Simulation summary

Within HSE06-D3(BJ)//r2SCAN+rVV10, the reaction N-H* + MoCl5 → N-MoCl4* + HCl (first ligand exchange) on β-Si3N4 (0001) surface with NH2 and NH densities of 6.0 and 6.0 nm⁻², respectively (in-plane supercell area 1.50 nm²) (remark: not checked against measurements) is found to have an E_ads before reaction (negative = bound) of -1.53 eV and a ΔE_rxn from the separated reactants to the adsorbed products, prior to desorption of -1.39 eV.
Within rev-vdW-DF2//r2SCAN+rVV10, the reaction Hf(OtBu)4 → C16H35HfO4* + H* (by C-H scission; Hf(OtBu)4 = tetrakis(tert-butoxo)hafnium) at a full inhibitor layer of pyridine (bound by pyridine → C5H4N* + ½ H2; 4.7 per nm²) on clean Cu(111) (in-plane cell area 1.48 nm²) (remark: not checked against measurements; a higher saddle may lie on the way; the inhibitors move aside, over an unknown barrier) is found to have a transition-state level, with the zero of energy at the separated reactants of 2.71 eV, an activation energy from the adsorbed state of 3.44 eV and a ΔE_TS = E_TS(with inhibitor) − E_TS(without inhibitor), best site on each surface of 2.25 eV.
the conversion of adsorbed CH3NC(CH3)NCH2 and adsorbed oxygen into adsorbed CH3NC(CH3)NCH and adsorbed OH on Co(0001) was studied in r2SCAN+rVV10//rev-vdW-DF2 (remark: the same calculation in rev-vdW-DF2 missed its lab check), where its activation energy E_a (reference: reactants adsorbed separately) equals 0.71 eV.
An O atom (bonded to Mo, and to Mo of the surface) of intact adsorbed MoO2Cl2 on clean Mo(110) (coverage 0.89 × 10¹⁴ cm⁻²) was studied in r2SCAN ΔSCF on r2SCAN+rVV10 geometries (remark: not checked against measurements; partly dissociated, with a bond stretched by over 18%; at best metastable, as a reacted form is lower), where its O 1s BE shift (after adding the work function of the surface without adsorbates, reference: O attached to Mo in MoO2Cl2 vapor) equals -3.92 eV, its ΔBE_initial(O 1s) vs. O bonded to Mo in MoO2Cl2(g), with Φ of the adsorbate-free surface added equals -0.83 eV and its final-state relaxation contribution to the O 1s chemical shift from oxygen bonded to molybdenum in the free MoO2Cl2 molecule, vacuum-referenced by adding the adsorbate-free surface's work function equals -3.09 eV.
Within ωB97M-V without VV10//ωB97X-D3(BJ), gaseous IrF(CO)2 (name: dicarbonylfluoroiridium) is found to have a molecular dipole moment of 1.63 D.
the process e⁻ + Sn(GeH3)Cl3 → SnCl3⁻ + GeH3 (DEA, gas phase) was studied in PBE0-D3(BJ)//ωB97X-D3(BJ) (remark: not checked against measurements), where its thermochemical threshold at 0 K equals -1.38 eV.
a Si monovacancy near the interface between SiO2 and Si(110) (1.0 Å into the Si from interface 1, at a site bonded to 1 O + 3 Si, Fermi level at the VBM of Si, against Si) was studied in HSE (remark: one site in one model; includes a wider rearrangement of the stack; not checked against measurements), where its formation energy for a defect charge of +1 equals 1.95 eV, its formation energy for a defect charge of 0 equals 2.06 eV, its formation energy for a defect charge of -1 equals 3.18 eV and its formation energy for a defect charge of -2 equals 4.71 eV.
Within r²SCAN, the H interstitial at the coincidence-lattice interface between C54 TiSi2(001) and Ti-terminated TiN(111) (most stable interstitial site, one solute atom per 1.38 nm², matched at 7:19 surface cells, rotated by 4.2°, TiN strained by -3.1% and -3.6%, with a the shortest axis and c the longest) (remark: not checked against measurements; an idealized interface, with no sites tried inside the TiN; may not be fully relaxed; the host has moments that may be an artifact; the interface was relaxed in a higher electronic state) is found to have an E_seg relative to a bulk TiSi2 interstitial site (negative = bound) of -1.10 eV.